## (11$\bar{2}$1)-oriented beta-tantalum heminitride surface
r2SCAN meta-GGA results
O adsorption energy (r2SCAN): -2.943 eV